First-principles data

Calculations on the reaction IrCl(CO)3* + Si* → Ir(CO)3* + SiCl* on Si-terminated IrSi(011) (axes b < a < c) precovered with 7.6 Si per nm² (surface cell area 1.57 nm²) with harmonic transition-state theory on rev-vdW-DF2 (remark: this method missed its lab check on clean surfaces' barriers; an adsorbed state may be short-lived; it may split as it lands; the path may rise further; only an estimate, as no saddle converged; may be too fast, as any rise to the separated fragments isn't counted) yield a 200 °C forward rate constant per site at unit coverages, log10(k/s⁻¹) of 4.6, a 300 °C forward rate constant per site at unit coverages, log10(k/s⁻¹) of 6.0 and a 400 °C forward rate constant per site at unit coverages, log10(k/s⁻¹) of 7.0. With harmonic transition-state theory on rev-vdW-DF2, we obtain for the surface reaction AlH(CH₃)₂I* + Cu* → AlH(CH₃)I* + Cu(CH₃)* on θ-CuAl₂(101) with a mixed Al/Cu surface termination (remark: this method missed its lab check on barriers; a bond is so stretched that an adsorbate may be little more than its pieces; the barrier may be far too high, as the path may not begin at the reactant's lowest pose; only an estimate, as no saddle converged; further bonds break past the saddle) a 200 °C forward rate constant per site at unit coverages, log10(k/s⁻¹) of 1.4, a 300 °C forward rate constant per site at unit coverages, log10(k/s⁻¹) of 3.3 and a 400 °C forward rate constant per site at unit coverages, log10(k/s⁻¹) of 4.6.